Simulation summary

Au₃SiSr₂ in #25 by DFT (r2SCAN) => shear modulus 25 GPa, Young's modulus 67 GPa
2H-cadmium diiodide in #164, (0001) surface, against: CdTe by band alignment (HSE06, as a correction to r²SCAN+rVV10) => barrier for electrons from CdTe by HSE06 at the most stable face 0.55 eV, barrier for holes from CdTe by HSE06 at the most stable face 1.16 eV, limiting barrier from CdTe by HSE06 0.55 eV
K₂O₂Zn in #72 by DFT (r2SCAN) => density 3.49 g/cm³, energy above competing phases -18 meV/atom, cohesive energy 3.25 eV/atom; vs experiment: density = 3.36 g/cm³ (single crystal, directly measured, not X-ray)
olivine-type Ca₂S₄Sn by DFT (r2SCAN) => density 2.89 g/cm³, energy above competing phases 1 meV/atom, cohesive energy 4.36 eV/atom; vs experiment: density = 2.9256 g/cm³ (orthorhombic, calculated from X-ray cell)
BeTe₂Zn in #115 by derived from a search for surface states (r²SCAN) (remark: may differ on a face or cut of like energy) => share of the crystal's semilocal gap that the face keeps 94 %
In17NbSe27 in P1 by r²SCAN+rVV10 => volume 26 Å³/atom
CuGa₂Gd in #63 by DFT (r2SCAN) => volume 18 Å³/atom
B₄BeHf in #65 by r²SCAN+rVV10 => density 7.56 g/cm³, energy above competing phases 109 meV/atom, cohesive energy 6.45 eV/atom, states at Fermi level 0.13 per eV per atom